- ZnSnO3 (amorphous), reaction Zn-O + NH3 → Zn-NH2 + H-O of one molecule with one Zn-O bond, transition state, typical 2.09 Å bond, attacked Zn [4 O], leaving O [2 Sn, 1 Zn, 95° and 140° to the bond]: r2SCAN+rVV10 (remark: a learned potential made the glass; other bonds change too) Bader atomic charge Q of the attacked zinc centre 1.30 e, atoms-in-molecules (AIM) net charge of the leaving oxygen -1.29 e, Bader effective charge of the N atom originating from the molecule -1.42 e, Bader charge of the transferred hydrogen 0.56 e